Calculated properties

* wurtzite AlN (P63mc), Ge on Al's site next to Zn on Al's site, charge +1, spin 1/2, about C1 symmetry: HSE06 summed spin population Σρ(Al) 0.00 electrons, summed spin population Σρ(Ge) 0.00 electrons, summed spin population Σρ(N) 0.95 electrons, summed spin population Σρ(Zn) 0.05 electrons
* transition state for O diffusion into Ru(0001), the least strongly bound of 10.5 O/nm² adsorbed atoms (6 per cell), the others staying on the surface, on the path between its preferred site in the top 2.15 Å and its preferred site 2.15 to 4.3 Å below the surface: rev-vdW-DF2 wavenumber ν̃ of the lower of two localised O modes across the path in a static lattice 606 cm⁻¹, upper transverse-mode frequency of oxygen in the rigid-lattice approximation 684 cm⁻¹
* Al2O3 film on the Ge(001) substrate, Al atom (bonded to 4 O at 1.87 to 2.08 Å; 1.7 Å from the defect's centre; 5.1 Å into the amorphous Al2O3 from the interface) at an O vacancy (charge 0; 3.5 Å into the amorphous Al2O3 from the interface) in a stack: r2SCAN ΔSCF on HSE06 geometries (remark: atoms' shifts narrowly missed their lab check; one small model of the interface; the frozen core made Al's shifts 12% off in test molecules) Al 2p BE shift (reference: mean peak position inside the amorphous Al2O3, defect absent) -0.28 eV
* SiO2(101) (α-cristobalite, OSiMe3: 2.4 nm⁻², OH: 2.4 nm⁻²), C atom (in a molecule with no bond to the surface; bonded to 2 C; one of 2 alike) of intact adsorbed 3-hexyne, surface coverage 0.61 nm⁻²: r2SCAN+rVV10 (remark: one of several forms of this termination; at best metastable, as a reacted form is lower) min. C-C bond distance 1.21 Å, C-C bond length (max) 1.46 Å, height along the surface normal, measured from the adsorbate-free slab's topmost heavy atom -0.6 Å
* TaSi2 (P6_222), interstitial phosphorus (P_i), ground-state configuration, P adjacent to 4 Si and 4 Ta: r²SCAN QTAIM atomic charge q(P) -2.09 e, QTAIM atomic basin volume of P 17.9 Å3
* hydroxyl-covered α-Al2O3(0001) surface bearing 15.3 bridging OH groups nm⁻², reaction O-H* + Mn(EtCp)2 → O-Mn(EtCp)* + EtCpH (first ligand exchange), 1.37 nm² supercell: ωB97M-V//r2SCAN+rVV10 (remark: r2SCAN+rVV10 missed its lab check on barriers; crowded by its periodic images; the gas's spin state is unsure) transition state energy with respect to the isolated reactants -0.32 eV
* m-ZrO2, substitutional strontium on the zirconium site paired with the oxygen vacancy (SrZr–VO), charge -1, spin 1/2, on the O site with 3 Zr at a mean 2.09 Å, about C1 symmetry, nucleus: Sr with 6 O at 2.29 to 2.53 Å, part of the defect, 3.78 Å from the atom with the most spin: PBEsol on HSE06 geometries (remark: the isotropic part lacks core polarization) isotropic hyperfine interaction constant A_iso for ⁸⁷Sr -55.4 MHz, axial hyperfine constant b(⁸⁷Sr) (with A∥ = a + 2b) -5.67 MHz
* h-BN (P63/mmc), Be on B's site next to Si on B's site, at the measured lattice, charge +1, spin 1/2, about C1 symmetry, nucleus: Si with 4 N at 1.63 to 1.99 Å, part of the defect, 4.06 Å from the atom with the most spin: PBEsol on HSE06 geometries (remark: the isotropic part lacks core polarization) isotropic hyperfine interaction with the ²⁹Si nucleus 2.46 MHz, b(²⁹Si) (A∥ = a + 2b) -0.13 MHz
* monoclinic HfO2 (P21/c), Si on Hf's site next to Ti on Hf's site, charge -1, spin 1/2, about C1 symmetry: HSE06 summed spin population Σρ(Hf) 0.01 electrons, summed spin population Σρ(O) 0.08 electrons, summed spin population Σρ(Si) 0.00 electrons, summed spin population Σρ(Ti) 0.91 electrons
* zinc-blende ZnS (F-43m), substitutional gold on the zinc site (AuZn), net magnetization 2 μB (q = +1), 1 μB (q = 0): DD-r2SCAN (remark: such values missed their lab check) FWHM at 0 K of the luminescence from electron capture by a centre of charge +1 0.18 eV
* OsAl (Pm-3m), substitutional tin on the osmium site (SnOs), chemical-potential range limited by precipitation of the pure elements or by vacancies forming spontaneously, without other compounds as competing phases: optB86b-vdW on r2SCAN geometries (remark: not checked against measurements) heat of solution of bulk tin at the Os-rich limit 1.35 eV, heat of solution of bulk tin at the Al-rich limit 0.61 eV
* Si0.5Ge0.5(100), with OH on each dimer's Si and H on its Ge, on alternate sides of the row, C atom (in C8H26N4Sn; bonded to 3 H and N; one of 8 alike) of reacted Sn(NMe2)4 (turned into C8H26N4Sn (with H2 from the slab, on Ge)), coverage 0.82 per nm²: HSE06 ΔSCF on r2SCAN+rVV10 geometries (remark: its lab check passed, but had no case like this; one random arrangement of the alloy; other products may be lower) binding energy Eb of the carbon 1s level with respect to the vacuum level of the surface without adsorbates (calibrated to one measured line) 290.11 eV
* amorphous mixed oxide of indium, gallium and zinc in the atomic proportions 1:3:2, Ga atom (neighbours O at 1.81, 1.83, 1.91 and 1.95 Å; nearest metal Zn at 2.96 Å; 3.86 Å from the defect) at interstitial H (charge +1; as a hydroxyl; nearest metals Ga at 2.3 Å, Ga at 2.4 Å, Zn at 2.5 Å, Zn at 2.9 Å and Ga at 3.1 Å): r2SCAN ΔSCF (remark: not checked against measurements; a learned potential made the glass; includes a lasting rearrangement of the glass; without the cell's charged background, about 0.2 eV higher per unit of positive charge) gallium 2p core-level binding energy minus its mean value in the film without defects 0.37 eV
* beta-Ga2O3 (C2/m), Al on Ga's site next to Mg on Ga's site, charge +1, spin 1, on the Ga site with 6 O at a mean 2.00 Å and the Ga site with 6 O at a mean 2.00 Å, about C1 symmetry, nucleus: O with 2 Ga at 1.92 to 2.11 Å and 1 Mg at 2.14 Å, with the most spin: DD-PBE0 on HSE06 geometries isotropic part of the ¹⁷O hyperfine tensor -27.0 MHz, anisotropic part b of the ¹⁷O hyperfine interaction (A∥ = a_iso + 2b) -65.6 MHz, nuclear quadrupole coupling constant of ¹⁷O -14.3 MHz, local spin population from Voronoi analysis 0.890 electrons
* third transition state in the aqueous cleavage of the Si-O bond of Si(OH)F2-OH by H2F3⁻, 3 further explicit waters, etchant at 1 mol/L, associative path; at this point: Si-O breaks: ωB97M-V/SMD//B3LYP-D4 WBI of the Si–O bond to the leaving group 0.05, IAO net charge q(Si) of the central atom 2.11 e, q_IAO(leaving O) -0.84 e
* bare GaN(10-10), band of the Ga-Cl stretch of Cl bonded to Ga (one mode per cell) at the reacting site after the step HfCl4 → HfCl3* + Cl*, 1.0 nm² cell: rev-vdW-DF2 (remark: the product may have lower forms) average length of the stretching bonds 2.209 Å
* HfN (Fm-3m), freestanding 2.93 nm thick membrane with (100) surface orientation, made, 13 atomic layers thick, [001] transport direction, T = 300 K: RPBE on rescaled r2SCAN geometries (remark: not checked against measurements) ballistic conductance per unit width G/W 35.0 G₀/nm, ballistic conductance per unit cross-sectional area 0.916 ×10¹⁵ S/m², ballistic G/A as a fraction of the bulk value 0.879, σ/σ_bulk (same constant τ) 0.792
* a single Mn adatom on Cu(111) under 1.5% of biaxial tension: transition-state theory on RPBE with r2SCAN+rVV10's prefactor (remark: not checked against measurements; only a scale, as the barrier is under 3 kT) jump rate per path along the easiest diffusion direction at 25 °C 5.2e+11 s⁻¹, jump rate per path along the easiest diffusion direction at 100 °C 6.5e+11 s⁻¹, jump rate per path along the easiest diffusion direction at 250 °C 8.4e+11 s⁻¹, jump rate per path along the easiest diffusion direction at 400 °C 9.7e+11 s⁻¹
* InGaZnO4 (P2/m), substitutional tungsten on the indium site paired with the gallium vacancy (WIn–VGa), Ga and Zn ordered in rows, charge -1, spin 1/2, on the In site with 6 O at a mean 2.19 Å, about C1 symmetry, nucleus: In with 6 O at 2.12 to 2.26 Å, 3.34 Å from the atom with the most spin: DD-PBE0 on HSE06 geometries (remark: sensitive to the k-mesh; the isotropic part lacks core polarization) isotropic part of the ¹¹⁵In hyperfine interaction 316 MHz, axial hyperfine parameter b for indium-115 (with A∥ = a + 2b) 4.72 MHz
* (110) face of bare niobium, ordered monolayer of the thiol C8H18S (R-SH → RS* + ½ H2, R = octyl), 2-molecule cell, 5.21 molecules/nm²: rev-vdW-DF2 (remark: not checked against measurements) per-molecule reaction energy ΔEr (from the uncoated surface and gaseous reactant, ΔEr < 0 favorable) -3.14 eV, area-normalized reaction energy with respect to the uncoated substrate and the vapor (negative values favorable) -16.3 eV/nm², bare-substrate work function 4.70 eV
* cubic Y2O3 (Ia-3), substitutional aluminum on the yttrium site paired with substitutional aluminum on the yttrium site (AlY–AlY), charge state +1, total spin 1/2, Y sites with CN = 6 (avg. Y–O 2.28 Å) and CN = 6 (avg. 2.28 Å), point group ≈ C1: HSE06 (remark: a lower, rearranged state exists) summed spin population Σρ(Al) -0.01 electrons, summed spin population Σρ(O) 1.03 electrons, summed spin population Σρ(Y) -0.01 electrons
* Sn on Ga's site near the interface of amorphous Al2O3 on amorphous InGa3Zn2O8, 0.7 Å into the amorphous InGa3Zn2O8 from interface 1, at a site bonded to 4 O: HSE06 (remark: one site in one model) net magnetic moment (spin only) in charge state -1 0.00 μB, nearest-neighbour distance of the Sn atom (Sn–O), q = -1 2.107 Å, atomic charge of Sn in the intrinsic atomic orbital basis, charge state -1 1.06 e
* bare Rh(111), ordered monolayer of the phosphonic acid C10H6F17O3P (R-PO(OH)2 → RPO3* + H2, R = 1H,1H,2H,2H-perfluorodecyl), 2.68 molecules per nm², 1 per cell: rev-vdW-DF2 number of gauche defects in the tails 0 per cell, average number of bonds to the surface 3 per molecule, mean bonding distance between oxygen in the molecule and rhodium in the surface 2.05 Å
* TiC (Fm-3m), interstitial He, another low site, He takes a site of C and pushes that atom out, He next to 6 Ti and 4 C, host C displaced off the lattice sites, 0.43 Å from the nearest ideal C site: RPBE on rescaled r2SCAN geometries (remark: not checked against measurements) relative energy E_rel with respect to the site most favoured by r2SCAN (He with 6 Ti and 4 C neighbours, host C pushed off its lattice site, no zero-point correction) 0.03 eV
* regular Si–O bond, near-interface, SiO2 on Si0.5Ge0.5(001), strained to Si, 0.6 Å into the Si0.5Ge0.5 from interface 1, total charge 0, reaction: Si-O + NH3 → Si-NH2 + H-O: HSE06 + transition-state theory with a kT/h prefactor (remark: one path at one site in one model; the bonds that change differ from those named; not checked against measurements) log10 of the zero-point-energy-corrected forward reaction frequency in Hz (s⁻¹) at 125 °C -6.3, log10 of the zero-point-energy-corrected forward reaction frequency in Hz (s⁻¹) at 400 °C 1.8
* bare p(2×2) buckled-dimer (100) surface of germanium modified by adding 3.1 bromine atoms per square nanometer, recoil ejection of Br from the surface, outward normal impulse on an outermost bromine atom bound to 1 surface germanium atom, 1.28 nm² simulation cell at 0 K: r2SCAN+rVV10 on r2SCAN geometries (remark: the same calculation in r2SCAN missed its lab check on differences between elements' cohesive energies) unrelaxed removal energy of neutral Br (all atoms fixed) 3.34 eV
* CH on NbSi2(10-12) with Si termination and an N precoverage of 2.0 per nm², supercell area of 1.53 nm²: rev-vdW-DF2 (remark: this method missed its lab check on clean surfaces; the surface itself rearranges; the search may have missed a lower arrangement of the layer) formation energy referenced to gas-phase CH4 and H2 0.75 eV, shift in adsorption energy vs. the clean surface (positive if weaker) 0.01 eV
* amorphous mixed oxide of indium, gallium and zinc in the atomic proportions 1:3:6, O atom (bonded to 1 In, 1 Ga and 1 Zn; 2.66 Å from the defect) at an O vacancy holding one H (charge -1; as H on metal; the missing O was bonded to 1 Ga and 3 Zn; nearest metals Zn at 1.5 Å, Ga at 1.7 Å, Zn at 2.0 Å, Zn at 2.3 Å and Ga at 3.4 Å): HSE06 on r2SCAN geometries (remark: such values missed their lab check; a learned potential made the glass; metals trap two of the electrons, and in HSE06 such forms are almost never as stable as charge +1) ¹⁷O quadrupole coupling constant (C_Q) 5.25 MHz
* otherwise H-terminated Si(110), gain peak (mostly the symmetric Si-H stretch of SiH2 bonded to Cl and Si) in the infrared difference spectrum (after less before, reacting groups only, field normal to the surface, 20 cm-1 line width) of the step SiH2Cl2(g) → SiH2Cl* + Cl* (at two bonded surface atoms (bare Si and bare Si)), 1.3 nm² surface cell: r2SCAN+rVV10 (remark: not checked against measurements; the product may have lower forms) IR intensity gain per cell, expressed as a single line of equal peak height 1.8 km/mol
* 4H-SiC (P6_3mc), substitutional phosphorus on the carbon site paired with interstitial carbon (P_C–C_i), C(h) site, total magnetization 0 μ_B (q = +1) and 1 μ_B (q = 0): DD-r2SCAN (remark: may be a broken-symmetry spin state; it has rearranged away from the named sites; such values missed their lab check) vertical emission energy for radiative electron capture at charge state +1 0.52 eV, vertical photoionization energy for electron emission from charge state 0 2.48 eV, Eem^vert (h⁺ capture, initial q = 0) 1.03 eV, vertical photoionisation energy for hole release from charge state +1 2.98 eV
* ZnO, substitutional copper on the zinc site paired with substitutional sulfur on the oxygen site (CuZn–SO), charge-state-specific ground-state geometry: r²SCAN (remark: not checked against measurements) P_min (q = 0), lowest principal value of the elastic dipole tensor Pij (P > 0 for expansion) 8.7 eV, intermediate eigenvalue of the elastic dipole tensor in charge state 0 (positive for lattice expansion) 9.6 eV, maximum eigenvalue of the elastic dipole tensor Pij for q = 0 (positive = expansive) 12.2 eV
* hexagonal La2O3 (P-3m1), Ge on La's site next to Ge on La's site, charge +1, spin 1/2, about C1 symmetry, nucleus: O with 1 Ge at 1.87 Å and 5 La at 2.76 to 3.03 Å, 1.87 Å from the atom with the most spin: DD-PBE0 on HSE06 geometries (remark: this charge is never the stable one) isotropic part of the ¹⁷O hyperfine tensor -48.0 MHz, anisotropic part b of the ¹⁷O hyperfine interaction (A∥ = a_iso + 2b) -22.3 MHz, nuclear quadrupole coupling constant of ¹⁷O -4.58 MHz, local spin population from Voronoi analysis 0.137 electrons